Simulation summary

According to RPBE on rescaled r2SCAN geometries, the Cl-Cl pair (Cl on Mo's site) in Mo (Im-3m, #229) (108-site supercell, r = 3.01 Å, lattice-site spacing 3.15 Å, no neighbours of the host in common) (remark: the same calculation in r2SCAN missed its lab check on indium's pairs in Cu and Ag) has a binding energy of the complex (positive if association is favoured) of 0.769 eV.
According to PBEsol on rescaled r2SCAN geometries, the F-O pair (F off-centre on a vacant Ru site and interstitial O) in AlRu (Pm-3m, #221) (CsCl type structure, 108-site supercell, 2.60 Å apart, sharing no host neighbours, F beside 2 Al, O beside 2 Al) (remark: not checked against measurements; may include binding to the vacancy beside F) has a binding energy of the complex (positive if association is favoured) of 1.172 eV.
According to r²SCAN, the Ga-O pair (Ga on Si's site and O off-centre on a vacant Ni site) in NiSi (Pnma, #62) (MnP-type, 96-site supercell, pair separation 1.96 Å, lattice-site separation 2.36 Å, no common host neighbors, O coordinated by 2 Si) (remark: not checked against measurements; may include binding to the vacancy beside O) has a binding energy of the complex (positive if association is favoured) of -0.187 eV.
According to PBEsol on rescaled r2SCAN geometries, the C-Cl pair (interstitial C and Cl off-centre on a vacant Ru site) in Ru (P63/mmc) (96-site supercell) (remark: not checked against measurements; may include binding to the vacancy beside Cl; the interaction reaches far, so further shells and periodic images may matter) has an E_bind for the most energetically favourable geometry found (positive if bound) of 0.556 eV.
At the HSE06+rVV10 on r2SCAN+rVV10 geometries level, single Ta atom on freestanding pristine monolayer PtSe2 in the 1T phase (remark: the same calculation in r2SCAN+rVV10 missed its lab check; may not be converged; at its deepest site the atom has taken the place of one Pt, which it pushed off) shows a binding energy at the most stable site, relative to the free atom (positive = bound) of 7.23 eV.
At the PBEsol on rescaled r2SCAN geometries level, the Ru-O pair (Ru on Rh's site and interstitial O) in Rh (Fm-3m) (108-site supercell, 3.19 Å apart, sharing 2 host neighbours, O beside 4 Rh) (remark: not checked against measurements) shows a binding energy of the complex (positive if association is favoured) of -0.059 eV.
At the RPBE on rescaled r2SCAN geometries level, the Mn-Mn pair (Mn on Ir's site) in Ir (Fm-3m, #225) (separated by 2.73 Å in a supercell with 108 lattice sites, nominal site-to-site distance 2.72 Å, 4 host atoms adjacent to both, local moments oppositely aligned) (remark: the same calculation in r2SCAN missed its lab check on indium's pairs in Cu and Ag) shows a binding energy of the complex (positive if association is favoured) of -0.043 eV.
According to RPBE on rescaled r2SCAN geometries, the Co-H pair (Co on Cu's site and interstitial H) in Cu (Fm-3m, #225) (108-atom host supercell) (remark: not checked against measurements) has an E_bind for the most energetically favourable geometry found (positive if bound) of 0.179 eV.
At the r²SCAN level, the C-C pair (interstitial C) in Co (Fm-3m, #225) (108-site supercell, pair separation 3.72 Å, 1 common host neighbor, each C coordinated by 6 Co) (remark: not checked against measurements; r2SCAN overstates cobalt's moment) shows a binding energy of the complex (positive if association is favoured) of 0.158 eV.
At the HSE06+rVV10 on r2SCAN+rVV10 geometries level, one Mg atom on free-standing pristine monolayer InSe (remark: the same calculation in r2SCAN+rVV10 missed its lab check; may not be converged; a lower state that displaces an atom of the sheet isn't counted) shows a binding energy at the most stable site, relative to the free atom (positive = bound) of 0.34 eV.
According to RPBE on r2SCAN+rVV10 geometries, one Cs atom on free-standing graphene with a divacancy whose 4 rim atoms are replaced by N and O in turn (remark: the same calculation in r2SCAN+rVV10 missed its lab check) has a binding energy at the most stable site, relative to the free atom (positive = bound) of 1.89 eV, a saddle-point energy for permeation relative to the free atom of 4.02 eV, an energy of the most strongly bound site measured from the adatom state on the pristine sheet of -0.79 eV and a transition-state energy of through-layer migration, adatom on the pristine layer as reference of 5.12 eV.
At the rev-vdW-DF2 on r2SCAN+rVV10 geometries level, one Mo atom on free-standing pristine monolayer 1T-SnS2 (remark: the same calculation in r2SCAN+rVV10 missed its lab check; a lower state that displaces an atom of the sheet isn't counted) shows a binding energy at the most stable site, relative to the free atom (positive = bound) of 5.68 eV.
At the HSE06+rVV10 on r2SCAN+rVV10 geometries level, one V atom on a free-standing 1H-MoS2 monolayer with an S tetravacancy, two adjacent sites vacant in both the top and bottom faces (remark: the same calculation in r2SCAN+rVV10 missed its lab check; at its deepest site the atom has taken the place of one S, which it pushed off) shows a binding energy at the most stable site, relative to the free atom (positive = bound) of 4.23 eV and an energy of the most strongly bound site measured from the adatom state on the pristine sheet of -2.22 eV.
According to HSE06+rVV10 on r2SCAN+rVV10 geometries, lone tin atom on a free-standing one-layer 1H-MoTe2 membrane with one missing Te atom in the top face (remark: the same calculation in r2SCAN+rVV10 missed its lab check) has a binding energy at the most stable site, relative to the free atom (positive = bound) of 4.32 eV, a saddle-point energy for permeation relative to the free atom of 0.02 eV, an energy of the most strongly bound site measured from the adatom state on the pristine sheet of -3.09 eV and a transition-state energy of through-layer migration, adatom on the pristine layer as reference of 1.25 eV.
According to HSE06+rVV10 on r2SCAN+rVV10 geometries, one Zr atom on free-standing monolayer 1T-TiS2 with two S vacancies, one in each face and as close as they can be (remark: the same calculation in r2SCAN+rVV10 missed its lab check; the empty opening is metastable; at its deepest site the atom has taken the place of one Ti, which it pushed off; a lower state that displaces an atom of the sheet isn't counted) has a binding energy at the most stable site, relative to the free atom (positive = bound) of 7.03 eV and an energy of the most strongly bound site measured from the adatom state on the pristine sheet of -0.86 eV.
At the RPBE-D3(0) on r2SCAN+rVV10 geometries level, one N atom on free-standing graphene with a divacancy (remark: barely checked against measurements) shows a binding energy at the most stable site (relative to the free atom, positive if bound) of 6.71 eV, an E(adsorbed) − E(sheet) − ½E(N2), deepest site of -1.68 eV and a ΔE_trap at the deepest site (relative to a pristine-sheet adatom, negative if trapped) of -6.05 eV.
According to RPBE on r2SCAN+rVV10 geometries, an Pb atom adsorbed on free-standing graphene containing a divacancy with 4 O-for-C substitutions around its edge (remark: the same calculation in r2SCAN+rVV10 missed its lab check) has a binding energy at the most stable site, relative to the free atom (positive = bound) of 0.11 eV and an energy of the most strongly bound site measured from the adatom state on the pristine sheet of -0.14 eV.
At the PBEsol on rescaled r2SCAN geometries level, the Ti-N pair (Ti on Al's site and interstitial N) in CuAl2 (I4/mcm) (θ phase structure, 96-site supercell) (remark: not checked against measurements; may not be converged with the k-mesh) shows an E_bind for the most energetically favourable geometry found (positive if bound) of 0.099 eV.